Calculated properties

Compound & Symmetry & Theory & Orbital magnetic moment of the most magnetic atom (PBEsol) [Bohr magnetons] \\
\hline
intermetallic MnOsIrGa & F-43m & PBEsol with spin-orbit coupling in second variation & 0.121 \\